Formula; Space group; Case; Functional; Remark; Result
magnesium copper oxide MgCu₇O₈; Cm; -; DFT (r2SCAN); -; density of states within about 0.4 eV of the Fermi level 1.012 states/eV per atom
titanium zirconium carbide Ti₃ZrC₃; Cmcm; -; DFT (PBEsol); -; "density of states within about 0.4 eV of the Fermi level 0.440 states/eV per atom; shear modulus (Hill average) 136.5 GPa; Young's modulus (Hill average) 335.7 GPa; Poisson's ratio (Hill average) 0.230; longitudinal speed of sound in a polycrystal 8.511 km/s; transverse speed of sound in a polycrystal 5.040 km/s"
In₈Rh₄Ni₂SrBa; P2/m; using the BaSrIr₂Rh₄In₈ cell parameters; hybrid DFT (HSE06); -; density of states within about 0.4 eV of the Fermi level 0.429 states/eV per atom
sodium lithium selenide NaLi₅Se₆; R32; -; DFT (r2SCAN); -; density of states within about 0.4 eV of the Fermi level 0.319 states/eV per atom
intermetallic Fe₆InGa₃Al₂; Cm; -; DFT (PBEsol); -; "density of states within about 0.4 eV of the Fermi level 1.047 states/eV per atom; spin polarisation near the Fermi level -63.86 %; largest spin moment on one atom 1.795 μB"
UPdSb2; P4/nmm; -; LDA (VWN); -; "density of states within about 0.4 eV of the Fermi level 1.851 states/eV per atom; largest spin moment on one atom 1.693 μB"
intermetallic MoW₅Ir₄Ni₂; Cm; biaxially strained by +2.4% in the (001) plane, cell otherwise fixed; DFT (PBEsol); -; "density of states within about 0.4 eV of the Fermi level 0.804 states/eV per atom; energy relative to the unstrained cell 33.70 meV/atom; mean in-plane stress, positive in tension 14.87 GPa"
TiNb11; Cmmm; -; DFT (PBEsol); -; density of states within about 0.4 eV of the Fermi level 1.440 states/eV per atom
TaPt6Pb; Amm2; +1% biaxial strain in the (100) plane; DFT (r2SCAN); -; "density of states within about 0.4 eV of the Fermi level 0.495 states/eV per atom; energy relative to the unstrained cell 2.180 meV/atom; mean in-plane stress, positive in tension 2.079 GPa"
lanthanum bismuth telluride La₄Bi₃Te; Pmmm; -; rVV10; -; density of states within about 0.4 eV of the Fermi level 0.391 states/eV per atom
Zr3TiSe4; Fdd2; -; DFT (PBEsol); -; density of states within about 0.4 eV of the Fermi level 0.451 states/eV per atom
Mn3Fe7Co2Pd2; P4mm; on the lattice of Mn3Fe7Pt2Pd2; HISS; -; "density of states within about 0.4 eV of the Fermi level 0.350 states/eV per atom; spin polarisation near the Fermi level -44.08 %; largest spin moment on one atom 3.872 μB"
intermetallic NiPdZn₁₀; Imm2; +0.75% axial strain in the [010] direction; hybrid DFT (HSE06); -; "density of states within about 0.4 eV of the Fermi level 0.240 states/eV per atom; energy relative to the unstrained cell 0.384 meV/atom; uniaxial stress, positive in tension 0.929 GPa"
titanium platinum germanide TiPtGe; P4/nmm; -; DFT (r2SCAN); -; "density of states within about 0.4 eV of the Fermi level 0.320 states/eV per atom; energy relative to the F-43m order 366.4 meV/atom"
zirconium bismuth antimonide Zr₃Bi₂Sb; Cmcm; -3% axial strain in the [010] direction; DFT (PBEsol); -; "density of states within about 0.4 eV of the Fermi level 0.652 states/eV per atom; uniaxial stress, positive in tension -5.735 GPa"
NbW3Se6Te2; P-6m2; -; rev-vdW-DF2; doubtful: the average over energy may be far from the value at the Fermi level itself, and can even change the other way; density of states within about 0.4 eV of the Fermi level 0.262 states/eV per atom
Mn3Co4Ga; Cmmm; -; DFT (PBEsol); -; "density of states within about 0.4 eV of the Fermi level 0.713 states/eV per atom; spin polarisation near the Fermi level 68.59 %; largest spin moment on one atom 2.744 μB; energy relative to the P4/mmm order 15.81 meV/atom"
intermetallic Co₄Pd₄PtRu₄; I4/m; -; BEEF-vdW; -; "density of states within about 0.4 eV of the Fermi level 1.295 states/eV per atom; spin polarisation near the Fermi level -27.99 %; largest spin moment on one atom 1.617 μB"
iron tin germanide Fe₁₀SnGe; C2/m; -; DFT (r2SCAN); -; "density of states within about 0.4 eV of the Fermi level 0.590 states/eV per atom; spin polarisation near the Fermi level -42.45 %; largest spin moment on one atom 2.790 μB"
tantalum molybdenum nitride Ta₃MoN₂; P3̄m1; ordered P3̄m1 structure with 25% unlike-atom pairs; GAM; -; density of states within about 0.4 eV of the Fermi level 0.550 states/eV per atom
PdTi7Ge4; P-3m1; -; DFT (PBEsol); -; density of states within about 0.4 eV of the Fermi level 0.791 states/eV per atom
intermetallic IrCu₁₁; P6̄2m; using the IrCo₁₁ cell parameters; BEEF-vdW; -; density of states within about 0.4 eV of the Fermi level 0.400 states/eV per atom
intermetallic HfTa₂Mn₃; P4/mmm; -; MS-PBEl; -; density of states within about 0.4 eV of the Fermi level 0.642 states/eV per atom
iridium tin telluride IrSnTe₄; P2/m; ordered P2/m structure with 67% unlike-atom pairs; DFT (r2SCAN); -; "density of states within about 0.4 eV of the Fermi level 0.363 states/eV per atom; energy relative to the C2/m order -13.77 meV/atom"
Ti₆C₃S₂; C2/m; under biaxial strain of -1% in the (100) plane; DFT (PBEsol); -; "density of states within about 0.4 eV of the Fermi level 0.489 states/eV per atom; energy relative to the unstrained cell 2.365 meV/atom; mean in-plane stress, positive in tension -3.010 GPa"
intermetallic NbPtAg₃Pd; Pm; Amm2-type ordering; DFT (PBEsol); -; "density of states within about 0.4 eV of the Fermi level 0.563 states/eV per atom; energy relative to the Pm order -5.217 meV/atom"
HfSnPt2Te8; P2/m; -; rSCAN; -; density of states within about 0.4 eV of the Fermi level 0.307 states/eV per atom
W₃VS₇Te; P3m1; -; DFT (r2SCAN); -; "density of states within about 0.4 eV of the Fermi level 0.126 states/eV per atom; spin polarisation near the Fermi level -38.81 %; largest spin moment on one atom 0.999 μB"
orthorhombic dichromium boride; -; +4.5% uniaxial deformation along [100], cell otherwise fixed; r²SCAN+rVV10; doubtful: the average over energy may be far from the value at the Fermi level itself, and can even change the other way; density of states within about 0.4 eV of the Fermi level 0.779 states/eV per atom
intermetallic Ta₆W₅Mo; Immm; -; HISS; -; density of states within about 0.4 eV of the Fermi level 0.658 states/eV per atom
In4Ga3P5Bi2; R3m; -; DFT (r2SCAN); -; density of states within about 0.4 eV of the Fermi level 0.332 states/eV per atom
yttrium tin silicide Y₄Sn₃Si₅; C2; -; rev-vdW-DF2; -; density of states within about 0.4 eV of the Fermi level 0.421 states/eV per atom